Li2PtSn [F-43m] by r²SCAN => top of the filled d band -1.87 eV